HSE predicts that Si on Hf's site near the interface of monoclinic HfO2(001) on amorphous SiO2 (5.8 Å into the monoclinic HfO2 from interface 1, at a site bonded to 7 O, Fermi level at the VBM of monoclinic HfO2, against Si and hcp Hf) (remark: one site in one model; its depth differs with its charge; a hybrid's energy for a metal is a doubtful reference; not checked against measurements) has a formation energy, charge state +1 of 3.74 eV. r²SCAN gives O_i point defect near the interface of a-HfO2 on a-Al2O3 (1.9 Å into the amorphous Al2O3 from interface 1, bonded to 1 Al + 2 Hf at charge +2, bonded to 2 Al + 1 Hf at charge -2, Fermi level at the VBM of amorphous HfO2, against O2 molecules) (remark: one site in one model; the defect moves or rebonds away from this site; not converged with the cell's size; its depth differs with its charge; not checked against measurements) a formation energy, charge state +2 of 0.21 eV and a formation energy, charge state -2 of 3.53 eV. RPBE//rev-vdW-DF2 gives NiCl adsorbed on Ni-terminated δ-Ni2Si(100) (axes b < a < c) precovered with 3.8 N(CH3)2 per nm² (1.05 nm² cell) (remark: the same calculation in rev-vdW-DF2 missed its lab check on clean surfaces; the layer rearranges into a higher form than its reference, and a lower one may exist) a formation energy with Ni(s), HCl(g) and H2(g) as reference states of -0.46 eV and a ΔΔE_ads vs. clean surface (positive = weaker binding) of 0.56 eV. r²SCAN+rVV10//rev-vdW-DF2 predicts that Ru(acac)2/RuAl(110) (Al/Ru-terminated) (acac: acetylacetonate) (remark: the same calculation in rev-vdW-DF2 missed its lab check; the slab's lower magnetic state isn't used) has an E_f (vs. Ru(s), CH4(g), H2O(g), H2(g)) of 9.46 eV. DD-PBE0 gives F on O's site in amorphous In-Zn oxide (In:Zn = 1:5) (at an O site originally bonded to Zn at 1.93 Å, Zn at 1.99 Å, Zn at 2.04 Å, Zn at 2.07 Å, Fermi level at the conduction band minimum, against ½F2 and ½O2) (remark: a learned potential made the glass; not checked against measurements; one site in one model) a formation energy of the defect in the +1 charge state of -1.63 eV. r²SCAN gives a near-interface arsenic vacancy in the Al2O3/Ga-terminated GaAs(001) stack (7.6 Å into the GaAs from interface 1, the upper cation-terminated (001) face of GaAs against Al2O3, at a site bonded to 4 Ga, Fermi level at the VBM of GaAs, against grey As) (remark: one site in one model; not checked against measurements) a formation energy, charge state +3 of 3.92 eV, a formation energy, charge state +2 of 3.70 eV, a formation energy, charge state +1 of 3.20 eV, a formation energy, charge state 0 of 3.66 eV and a formation energy, charge state -1 of 4.07 eV. HSE predicts that a near-interface oxygen vacancy in the Al2O3/In-terminated InP(001) stack (3.5 Å into the amorphous Al2O3 from interface 1, the upper cation-terminated (001) face of InP against Al2O3, at a site bonded to 3 Al, Fermi level at the VBM of InP, against O2 molecules) (remark: one site in one model; includes a wider rearrangement of the stack; a lower structure may be missing; not checked against measurements) has a formation energy, charge state +2 of 3.33 eV. RPBE//rev-vdW-DF2 predicts that CH2CHCH2 adsorbed on the mixed aluminum/iridium-terminated (110) face of IrAl already carrying 3.9 aluminum adatoms per square nanometer (slab area 1.02 × 10⁻¹⁴ cm² per cell) (remark: the same calculation in rev-vdW-DF2 missed its lab check on clean surfaces) has a formation energy ΔEf with respect to gaseous CH4 and H2 of 2.15 eV and a ΔΔE_ads vs. clean surface (positive = weaker binding) of -0.86 eV. HISS predicts that oxygen vacancy near the interface of silicon (111) with SiO2 (0.6 Å from interface 1 on the amorphous SiO2 side, bonded to 2 Si atoms, EF at the valence-band top of Si, relative to molecular O2) (remark: one site in one model; not checked against measurements) has a formation energy, charge state +2 of 6.20 eV, a formation energy, charge state +1 of 6.01 eV and a formation energy, charge state 0 of 5.41 eV. HSE gives an N vacancy near the interface of pseudomorphic Al0.5Ga0.5N on GaN(0001) (1.5 Å into the Al0.5Ga0.5N from interface 2, the N face, (000-1), of GaN against Al0.5Ga0.5N, at a site bonded to 2 Al + 2 Ga, Fermi level at the VBM of GaN, against N2 molecules) (remark: one site in one model; not checked against measurements) a formation energy, charge state +3 of 1.02 eV, a formation energy, charge state +2 of 1.50 eV, a formation energy, charge state +1 of 1.89 eV, a formation energy, charge state 0 of 5.08 eV and a formation energy, charge state -1 of 8.51 eV. rev-vdW-DF2 predicts that ring fragment cyclo[CCCHCHCH] adsorbed on the Al-terminated Ni2Al3(10-11) facet (remark: this method missed its lab check) has a formation energy ΔEf with respect to gaseous CH4 and H2 of 4.84 eV. rev-vdW-DF2 gives CH2CH2OH on the (110) surface of molybdenum precovered with 8.9 chlorine atoms per nm² (slab area 1.12 × 10⁻¹⁴ cm² per cell) (remark: this method missed its lab check on clean surfaces; the layer rearranges into a higher form than its reference, and a lower one may exist) a ΔEf (vs. CH4(g), H2O(g), H2(g)) of 2.61 eV and a ΔΔE_ads vs. clean surface (positive = weaker binding) of 1.72 eV. HSE gives H interstitial in an amorphous Sn-Zn mixed oxide (Sn:Zn = 1:1 by moles of metal) (averaged over 5 sites with 1 Sn around the site, EF at the CBM, relative to ½H2) (remark: a learned potential made the glass; not checked against measurements) a defect formation energy ΔEf(q = -1) with q = -1 limited to hydride geometries of 1.25 eV. rev-vdW-DF2 predicts that CH3O adsorbed on Ir(111) precovered with 1.9 (MeCp) per nm² (1.61 nm² cell) (remark: this method missed its lab check on clean surfaces) has a ΔEf (vs. CH4(g), H2O(g), H2(g)) of 1.13 eV. HSE predicts that H_i point defect near the interface of a-Y2O3 on a-SiO2 (on the a-Y2O3 side, 3.7 Å from interface 1, bonds: 1 O at charge +1, 3 Y at charge -1, Fermi level at the valence band maximum of a-Y2O3, chemical potential from H2 molecules) (remark: one site in one model; its depth differs with its charge; not checked against measurements) has a formation energy, charge state +1 of -2.72 eV. r²SCAN predicts that Si substituting for Ga near the a-SiO2/a-InGaZnO4 interface (1.8 Å into the amorphous InGaZnO4 from interface 2, at a site bonded to 5 O, Fermi level at the VBM of amorphous InGaZnO4, against Si and α-Ga) (remark: one site in one model; not converged with the cell's size; not checked against measurements) has a formation energy, charge state +1 of -3.14 eV. rev-vdW-DF2 predicts that SiH2CH3 on Me-amd-precovered Co/Si-terminated CoSi(100) (3.2 Me-amd/nm²) (1.56 nm² cell, Me-amd: N,N'-dimethylacetamidinate) (remark: this method missed its lab check on clean surfaces; the layer has a lower arrangement that the search missed) has a ΔEf (vs. CH4(g), SiH4(g), H2(g)) of -0.08 eV.